crystal	symmetry	system	functional	theoretical band gap Eg [eV]
TaIr2Ga(100) surface	I4/mmm	thickness t = 6.0 Å	PBEsol	0.00